Simulation summary

According to HSE06, an Al atom occupying a Ge lattice site in magnesium germanium nitride (Cm) (site 2a at 0.75 0 0.27) (remark: further charges may be stable) has an ε(0/-) − E_v of 0.39 eV and an E_c − ε(0/-) of 2.36 eV.

At the r²SCAN with HSE06 band edges level, an O-site vacancy in lutetium pyrogermanate (P-1) (site 2i at 0.04 0.9 0.64, in the growth that favours it most) (remark: further charges may be stable) shows an E_form at the VBM (q = +2) of -4.68 eV, an E_form at the VBM (q = +1) of -1.22 eV and an E_form at the VBM (q = 0) of 1.76 eV.

According to r2SCAN, the (001) surface plane of monoclinic barium magnesium disilicate (terminated by Ba over O) has a surface energy of 1.2 J m⁻².

At the r²SCAN with HSE06 band edges level, a Mn atom occupying an Al lattice site in andalusite (Al2SiO5) (site 4e at 0 0 0.24) shows a number of unpaired spins in charge state +1 of 3, a number of unpaired spins in charge state 0 of 4 and a number of unpaired spins in charge state -1 of 5.